Relaxed structures from a DFT study of B on Ga's site next to Mn on Ga's site in GaN (P63mc)

They can include metastable forms, forms that only their symmetry keeps from distorting, and reference structures, such as a clean host or a free molecule. Many lattices were held, and may come from another functional. Learned potentials proposed many of the starting structures, and made any amorphous part.

A supercell with the defect (1 B, 76 Ga, 1 Mn and 78 N atoms, charge +1, net moment 3 μB), relaxed in HSE06:
156
Lattice="11.1438 -2.7574 5.1846 -1.592 -8.2721 10.3692 6.3679 -5.5148 -10.3692" pbc="T T T"
N 7.958 -6.445 -8.413
Ga 6.369 -7.368 -7.772
N 4.794 -4.589 -5.868
N 6.371 -7.361 -5.815
N 9.57 -7.35 -5.818
N 12.797 -7.343 -5.814
Ga 6.353 -9.198 -5.181
Ga 9.554 -9.189 -5.183
Ga 4.779 -6.427 -5.199
Ga 7.966 -6.429 -5.201
Ga 11.176 -6.433 -5.186
N 6.339 -9.199 -3.201
N 9.538 -9.193 -3.217
N 12.733 -9.195 -3.224
N 15.924 -9.203 -3.227
N 4.781 -6.43 -3.23
N 7.958 -6.43 -3.235
N 11.151 -6.433 -3.231
N 3.188 -3.673 -3.24
N 6.368 -3.67 -3.244
Ga 15.944 -7.352 -2.656
Ga 4.775 -10.171 -2.561
Ga 7.942 -10.105 -2.618
Ga 11.139 -10.113 -2.595
Ga 14.327 -10.114 -2.591
Ga 12.743 -7.354 -2.594
Ga 6.37 -7.348 -2.602
Ga 9.556 -7.344 -2.6
Ga 4.777 -4.588 -2.598
Ga 7.96 -4.587 -2.597
N 7.876 -10.078 -0.607
N 11.111 -10.109 -0.637
N 14.323 -10.116 -0.63
N 3.222 -7.407 -0.635
N 6.394 -7.395 -0.606
N 12.739 -7.356 -0.639
N 9.553 -7.342 -0.643
N 4.775 -4.595 -0.639
N 7.959 -4.584 -0.639
N 11.141 -4.586 -0.634
N 3.154 -1.804 -0.638
N 6.126 -12.762 -0.544
N 4.832 -10.43 -0.504
B 4.776 -12.001 0.015
Ga 7.846 -11.96 0.012
Ga 14.322 -11.956 0.011
Ga 11.106 -11.949 -0.001
Ga 3.2 -9.253 0.014
Mn 6.297 -9.248 -0.043
Ga 9.547 -9.16 0.008
Ga 12.729 -9.195 -0.001
Ga 4.773 -6.43 0.008
Ga 7.977 -6.416 0.004
Ga 11.154 -6.426 -0.003
Ga 14.338 -6.436 -0.016
Ga 3.175 -3.661 0.001
Ga 6.365 -3.667 0.003
Ga 1.542 -0.886 0.008
N 4.774 -11.977 1.682
N 6.358 -9.192 1.833
N 7.949 -11.952 1.948
N 9.551 -9.187 1.949
N 9.558 -14.709 1.957
N 11.14 -11.953 1.952
N 14.347 -11.97 1.986
N 3.181 -9.2 1.951
N 12.743 -9.202 1.955
N 1.599 -6.442 1.952
N 4.773 -6.429 1.954
N 7.97 -6.42 1.954
N 11.15 -6.436 1.952
N 3.182 -3.677 1.957
N 6.37 -3.674 1.957
N 9.561 -3.653 1.978
Ga 6.333 -12.868 2.528
Ga 4.754 -10.179 2.493
Ga 9.548 -12.873 2.588
Ga 12.733 -12.873 2.591
Ga 7.978 -10.123 2.568
Ga 11.15 -10.115 2.591
Ga 14.338 -10.122 2.59
Ga 3.185 -7.359 2.597
Ga 12.744 -7.357 2.588
Ga 6.373 -7.323 2.565
Ga 9.56 -7.345 2.597
Ga 1.593 -4.604 2.599
Ga 4.777 -4.585 2.596
Ga 7.969 -4.575 2.6
Ga 11.146 -4.599 2.597
Ga 3.187 -1.838 2.594
Ga 6.382 -1.836 2.599
N 6.355 -12.864 4.497
N 9.558 -12.868 4.539
N 12.753 -12.873 4.543
N 1.588 -10.108 4.548
N 4.788 -10.125 4.464
N 7.955 -10.106 4.512
N 11.152 -10.116 4.543
N 6.376 -7.351 4.516
N 9.556 -7.354 4.545
N 12.749 -7.37 4.544
N 11.146 -4.612 4.546
N 14.565 -15.507 4.641
N 3.182 -7.351 4.552
N 1.588 -4.599 4.564
N 4.786 -4.589 4.553
N 7.995 -4.556 4.554
Ga 12.821 -14.7 5.194
Ga 7.953 -11.954 5.156
Ga 11.15 -11.953 5.184
Ga 4.781 -11.948 5.17
Ga 3.194 -9.2 5.159
Ga 6.364 -9.192 5.158
Ga 9.555 -9.193 5.175
Ga 12.754 -9.212 5.183
Ga 1.581 -6.441 5.199
Ga 4.778 -6.433 5.18
Ga 7.973 -6.416 5.177
Ga 11.153 -6.446 5.187
Ga 6.385 -3.668 5.191
Ga 9.606 -3.633 5.194
N 12.744 -14.707 7.14
N 7.955 -11.95 7.115
N 11.143 -11.951 7.135
N 3.186 -9.192 7.122
N 6.36 -9.191 7.114
N 9.548 -9.197 7.129
N 4.765 -6.437 7.139
N 7.952 -6.436 7.132
N 11.145 -6.446 7.142
N 1.559 -6.437 7.177
Ga 9.548 -12.863 7.774
Ga 12.725 -12.872 7.781
Ga 1.589 -10.103 7.771
Ga 4.774 -10.105 7.774
Ga 7.952 -10.113 7.761
Ga 11.144 -10.113 7.771
Ga 3.168 -7.356 7.773
Ga 6.361 -7.356 7.776
Ga 9.545 -7.357 7.769
Ga -0.055 -7.339 7.832
N 4.764 -10.096 9.732
N 7.95 -10.107 9.717
N 11.142 -10.109 9.726
N 6.345 -7.35 9.74
N 9.541 -7.353 9.726
N 3.106 -7.33 9.733
Ga 9.545 -9.194 10.35
Ga 7.961 -11.933 10.381
Ga 11.143 -11.939 10.381
Ga 3.165 -9.182 10.372
Ga 6.368 -9.193 10.382
N 11.14 -11.928 12.346
N 6.393 -9.201 12.348
N 9.55 -9.194 12.295
Ga 8.004 -10.089 13.018
